Crystal  Space group  System  Method  Result
triclinic C10HgMn2O10  P-1  +4.5% isotropic strain within the (010) plane  GW (G₀W₀@r2SCAN)  theoretical band gap Eg 4.54 eV
La2CdO4  Cmce  -  GGA-PBEsol  median energy of optical transitions 7.236 eV
CdAlNO  Pmc21  -  MACE-MPA-0 (machine-learned potential)  G_VRH 47.50 GPa; Hill-averaged Young's modulus 126.5 GPa; Poisson's ratio (Hill) 0.331; longitudinal wave velocity of the polycrystalline aggregate 5.916 km s⁻¹; transverse elastic wave velocity in the polycrystal 2.972 km s⁻¹; θD from the mean sound velocity 421.2 K
KZr2PbO6  C2/c  -  r²SCAN  atomic volume 17.7 Å^3/atom